First-principles data

Compound & Symmetry & System & Functional & Remark & Result \\
\hline
reaction Ta(HN(CH3)2)N* → TaN* + HN(CH3)2* on N-terminated ε-TaN(10-11) & - & - & RPBE//rev-vdW-DF2 & - & activation barrier from the adsorbed reactant 0.87 eV \\
BN & F-43m & B on N's site, in its lowest form at each charge & DD-r²SCAN & not checked against measurements & relaxation volume (charge -1, Fermi level at the valence band top) 4.9 Å³; relaxation volume (charge -1, Fermi level at the conduction band bottom) 4.3 Å³; slope of the formation energy with tensile biaxial strain in the (001) plane (charge -1, Fermi level at the valence band top) -196 meV/%; slope of the formation energy with tensile strain under uniaxial stress along [110] (charge -1, Fermi level at the valence band top, minimum over orientations) -123 meV/%; slope of the formation energy with tensile strain under uniaxial stress along [110] (charge -1, Fermi level at the valence band top, maximum over orientations) -75 meV/% \\
reaction Al(EtCp)(CH3)2* → Al(CH3)2* + (EtCp)* on Al-terminated RuAl(100) & - & - & rev-vdW-DF2 & this method missed its lab check & activation barrier from the adsorbed reactant 0.44 eV; energy of the transition state relative to the gas-phase reactant -1.34 eV \\
atomic iodine adsorbed as a layer on Si-terminated CoSi$_{2}$(111) & - & 1.12 nm² cell & r²SCAN+rVV10//rev-vdW-DF2 & not checked against measurements & mean formation energy per adsorbate (6.3 per nm², against I2(g)) -1.46 eV; mean formation energy per adsorbate (7.2 per nm², against I2(g)) -1.41 eV; mean formation energy per adsorbate (8.1 per nm², against I2(g)) -1.35 eV \\
anatase (TiO$_{2}$) & - & bromine-for-oxygen substitution, in the growth that favours it most, with chemical potentials relative to the elements of -1.27 eV for Br and -3.99 eV for O & r²SCAN with HSE06 band edges & an unsure finite-size correction; not checked against measurements & formation energy with Fermi level at valence band top (charge +7) -7.66 eV; formation energy with Fermi level at valence band top (charge +6) -6.37 eV \\
amorphous InGaO_x (In/Ga = 1/1) & - & O atom (neighbours Ga at 1.84 Å (which has 4 O), Ga at 2.01 Å (5 O), In at 2.08 Å (6 O); 2.77 Å from the defect) at an O vacancy (charge +2; the missing O was bonded to 2 In and 1 Ga; nearest metals In at 2.1 Å, In at 2.4 Å, Ga at 2.6 Å, Ga at 3.6 Å and In at 3.7 Å), 1 eV broadening, energy scale calibrated to ZnO's measured peak & r²SCAN with half a core hole & such values missed their lab check; a learned potential made the glass; includes a lasting rearrangement of the glass & onset of the O K-edge absorption (where the cross-section reaches 0.25 Mb) 531.87 eV; centroid of the O K-edge absorption (over 528 to 548 eV) 539.23 eV; peak energy of the O K-edge absorption (1st of 3 peaks) 534.5 eV; peak energy of the O K-edge absorption (2nd of 3 peaks) 538.5 eV; peak energy of the O K-edge absorption (3rd of 3 peaks) 546.2 eV \\
the gas-phase reaction Te(NiPr2)2 → Te(NiPr2) + NiPr2 & - & - & r²SCAN-D4//PBE0-D3(BJ) & not checked against measurements & bond dissociation enthalpy at 298 K 132.9 kJ/mol \\
Cu_3 on single-layer WSe$_{2}$ & - & lowest heaped or upright form & r²SCAN+rVV10 & the program warned about an electronic state & shortest Cu-Cu distance within the cluster 2.28 Å; shortest distance to a surface Se atom 2.39 Å; net Bader charge on the cluster 0.39 e; net Hirshfeld spin moment on the cluster 0.3 μB; adhesion energy against the free cluster frozen in this shape (positive if bound) 2.17 eV \\
saddle point for H migration into the Ru(0001) surface & - & the most weakly bound atom of an adsorbed layer of 15.7 H atoms/nm² (9 per cell), with the others left on the surface, between its most stable site on the surface and that up to 2.15 Å deep & rev-vdW-DF2 & - & largest displacement of a host atom (in the cell, from all its H atoms together) 0.14 Å; strain energy of the host lattice (in the cell, from all its H atoms together) 0.38 eV \\
Rh(111) with adsorbed RhF$_{4}$ & - & - & detailed balance with unit sticking on optB88-vdW//rev-vdW-DF2 & the same calculation in rev-vdW-DF2 missed its lab check on binding energies & log10 of the desorption rate constant in s⁻¹ (200 °C) -25.5; log10 of the desorption rate constant in s⁻¹ (300 °C) -18.0; log10 of the desorption rate constant in s⁻¹ (400 °C) -12.8 \\
gas-phase reaction CH3C(O)OH + cyclo[OSiH2OSiH2OSiH2OSiH2] → CH3C(O)OSiH2OSiH2OSiH2OSiH2OH & - & second reactant: a molecular model of a siloxane ring of four Si; surface modeled: silica & ωB97M-V//ωB97X-D3(BJ) & not checked against measurements & activation enthalpy at 298 K (from separated reactants, singlet path) 43.4 kJ/mol \\
polar orthorhombic (Pca21) ZrO2 with Y on 12.5% of the cation sites and Ta on 12.5% of the cation sites & - & stress-free, one quasi-random Zr24Y4Ta4O64 cell, uniform polarization reversal through the tetragonal structure & DFT-PBEsol & the same calculation in r2SCAN+rVV10 missed its lab check; real films switch at far lower fields & intrinsic coercive field from the path's steepest slope (forward) 8.9 MV/cm; intrinsic coercive field from the path's steepest slope (backward) 9.9 MV/cm \\